Simulation summary

1. reaction Rh(acac)(cod)* → Rh(cod)* + acac* on Rh(100), acac: acetylacetonate, cod: 1,5-cyclooctadiene: r²SCAN+rVV10//rev-vdW-DF2 (remark: this method puts whole depositions too far uphill) reaction energy relative to isolated adsorbed species, without coadsorbate interactions -0.17 eV
2. wurtzite GaN, vacancy–Mg complex (V(N)–Mg(Ga)), total magnetic moment 0 μB for q = +2 and 1 μB for q = +1: HSE (remark: one charge is never the lowest (negative U)) (+/2+) CTL above the VBM 0.83 eV, (+/2+) CTL below the CBM 2.38 eV
3. fcc Pt, Pd–vacancy pair (V(Pt)–Pd(Pt)), at the global minimum of its migration energy profile: GGA-PBEsol (remark: a rival form or path lies close; this method missed its lab check) Ω_rel -7.3 Å³
4. dissociation of adsorbed SiH₃N(CH₃)₂ into adsorbed N(CH₃)₂ and SiH₃ on the Co/Si-terminated CoSi(100) surface bearing 3.4 CO per nm², slab area 1.17 × 10⁻¹⁴ cm² per cell: harmonic transition-state theory on optB88-vdW//rev-vdW-DF2 (remark: the same calculation in rev-vdW-DF2 missed its lab check on clean surfaces' barriers; an adsorbed state may be short-lived; it may split as it lands; only an estimate, as no saddle converged; may be too fast, as any rise to the separated fragments isn't counted) log10 of the rate constant of the forward reaction in s⁻¹ at 200 °C 0.6, log10 of the rate constant of the forward reaction in s⁻¹ at 300 °C 2.9, log10 of the rate constant of the forward reaction in s⁻¹ at 400 °C 4.5